Simulation summary

- initially bare Si(100), with buckled dimers (p(2×2)), then modified (added HF: 6.8 per nm²), recoil ejection of H from the surface, kick along the outward normal to the H atom, which has 1 H-Si bond to the surface and lies 1.88 Å below the highest atom, 1.18 nm² cell at 0 K: r2SCAN molecular dynamics (remark: this method missed its lab check on differences between elements' cohesive energies) threshold energy for recoil ejection 3.63 eV, threshold recoil energy divided by the unrelaxed removal energy 1.04
- Si0.5Ge0.5(100)-(2 × 1) with singly H-capped dimer atoms and 4.9 × 10¹⁴ cm⁻² of H replaced by Cl, recoil ejection of GeCl from the surface, kick along the outward surface normal applied to GeCl as a unit, 2 Ge-Ge and 1 Ge-Si surface bonds, Ge 2.06 Å beneath the topmost atom, 1.22 nm² supercell, T = 0 K: r2SCAN molecular dynamics (remark: not checked against measurements; the threshold for a recoil of one of its atoms alone could be quite different) threshold energy for recoil ejection 6.83 eV, threshold recoil energy divided by the unrelaxed removal energy 1.34
- amorphous HfO2 with 6.7 OH per nm², then modified (OH replaced by Br: 0.8 per nm²), recoil ejection of HfBr from the surface, kick along the outward normal to the group HfBr as a whole, which has 6 Hf-O bonds to the surface and whose Hf lies 2.37 Å below the highest atom, 1.19 nm² cell at 0 K: r2SCAN molecular dynamics (remark: not checked against measurements; it probably comes clear as an ion, and the cost of making it neutral is counted; may be off, as the trajectory didn't conserve energy well; it passes close to another atom; a learned potential made the glass; the threshold for a recoil of one of its atoms alone could be quite different) recoil ejection threshold for Hf leaving as HfBr(OH)4 15.1 eV
- wz-ZnO(10-10) surface, modified from bare by replacing O with 2 Cl (1.5 nm⁻²), recoil ejection of Zn from the surface, Zn kicked along the outward surface normal, bonded by 2 Zn-O and 2 Zn-Cl bonds, 2.85 Å beneath the topmost atom, 1.34 nm² supercell, T = 0 K: r2SCAN molecular dynamics (remark: not checked against measurements; it probably comes clear as an ion, and the cost of making it neutral is counted; it probably has to squeeze past another atom) recoil ejection threshold for Zn leaving as ZnCl 13.5 eV
- clean Al(110) surface after addition of 1.1 F/nm², recoil ejection of AlF from the surface, whole AlF group kicked along the outward surface normal, 7 Al–Al bonds to the surface, group's Al atom 1.68 Å below the topmost atom, 0.90 nm² cell, 0 K: r2SCAN molecular dynamics (remark: this method missed its lab check on differences between elements' cohesive energies; the threshold for a recoil of one of its atoms alone could be quite different) threshold energy for recoil ejection 2.49 eV, threshold recoil energy divided by the unrelaxed removal energy 1.09
- amorphous SiO2 with 1.4 free OH per nm², recoil ejection of Si(OH) from the surface, kick along the outward normal to the group Si(OH) as a whole, which has 3 Si-O bonds to the surface and whose Si lies 1.05 Å below the highest atom, 1.45 nm² cell at 0 K: r2SCAN molecular dynamics (remark: not checked against measurements; a learned potential made the glass; the threshold for a recoil of one of its atoms alone could be quite different) recoil ejection threshold for Si leaving as SiO2(OH) 19.4 eV
- reconstructed NH2,NH-terminated amorphous Si3N4 after addition of HF at 5.2 per nm², recoil ejection of SiF(NH2)2 from the surface, surface-normal impulse toward the vacuum on all of SiF(NH2)2, linked to the slab by 1 Si–N bond, its Si located 1.87 Å below the uppermost atom, 1.16 nm² cell at 0 K: r2SCAN molecular dynamics (remark: not checked against measurements; a learned potential made the glass; the threshold for a recoil of one of its atoms alone could be quite different) threshold energy for recoil ejection 11.0 eV, threshold recoil energy divided by the unrelaxed removal energy 2.00
- fluorinated α-phase Al2O3(0001), 15.3 bridging fluorine atoms per square nanometre, recoil ejection of Al from the surface, Al bonded to 6 O atoms of the slab and 2.89 Å lower than the highest atom, initial velocity along the outward normal, 1.37 nm² supercell, T = 0 K: r2SCAN molecular dynamics (remark: not checked against measurements; it probably has to squeeze past another atom) recoil ejection threshold for Al leaving as AlF3 16.5 eV
- bare p(2×2) buckled-dimer (100) surface of germanium modified by adding 12.5 bromine atoms per square nanometer, recoil ejection of GeBr2 from the surface, whole GeBr2 group kicked along the outward surface normal, 2 Ge–Ge bonds to the surface, group's Ge atom 1.57 Å below the topmost atom, 1.28 nm² cell, 0 K: r2SCAN molecular dynamics (remark: this method missed its lab check on differences between elements' cohesive energies; the threshold for a recoil of one of its atoms alone could be quite different) threshold energy for recoil ejection 3.20 eV, threshold recoil energy divided by the unrelaxed removal energy 1.50
- Ru(0001), with a quarter layer of O in hcp hollows (2×2), recoil ejection of O from the surface, kick along the outward normal to the O atom, which has 3 O-Ru bonds to the surface and is outermost, 1.01 nm² cell at 0 K: r2SCAN molecular dynamics (remark: this method missed its lab check on differences between elements' cohesive energies) threshold energy for recoil ejection 6.13 eV, threshold recoil energy divided by the unrelaxed removal energy 1.03